Calculated properties

At the HSE06 level, NaBeAlP2 in P3m1 shows a net magnetic moment of 0.00 μB/atom.
According to rev-vdW-DF2, orthorhombic BNI in Cmc2$_1$ has a density of 4.19 g/cm³ and an energy above competing phases of 12 meV/atom.
According to r2SCAN, orthorhombic gadolinium oxyhydroxide (GdO(OH)) in Pmn2$_1$ has a volume of 11.4 Å³/atom.
According to HSE06, PaO2F in P21/c has a calculated least direct gap of 4.87 eV.
At the HSE06 level, KLaEuF6 in P-6 shows a band gap by HSE06 of 3.28 eV.
According to r2SCAN, monoclinic Mg$_2$AlSi$_2$N$_5$ in Cm (without spin polarization) has a density of 3.17 g/cm³ and a cohesive energy of 5.42 eV/atom.
According to HSE06, BaPb2MgF8 in P4mm has a calculated least direct gap of 5.98 eV, a density of 6.54 g/cm³ and an energy above competing phases of 17 meV/atom.
At the PBE level, orthorhombic YPd$_2$ in Imma shows a volume of 20.2 Å³/atom.
According to r²SCAN+rVV10, orthorhombic ordered Mg$_{0.75}$Cd$_{0.25}$S in Cmmm has a formation energy of -1.44 eV/atom.
At the r²SCAN+rVV10 level, rhombohedral Co$_2$HfTaTe$_2$ in R3m shows a volume of 21.7 Å³/atom.
At the r²SCAN+rVV10 level, rhombohedral Ca$_{12}$SbCl$_{27}$ in R$\bar{3}$ shows a formation energy of -2.55 eV/atom.
According to r²SCAN+U, monoclinic NiRhO(AsO$_4$) in C2/c has a volume of 11.8 Å³/atom.